Calculated properties

At the hybrid DFT (HSE06) level, a substitutional nitrogen impurity (N_O) in amorphous InGaZnO4 (on O site, pre-defect bond distances 1.91 Å to Zn and 2.09/2.18/2.27 Å to In) (remark: a learned potential made the glass; not checked against measurements, and a related check on crystals missed; the RPA puts such levels lower in energy; one site in one model) shows an E_CBM - E(1+/1−) of 1.49 eV.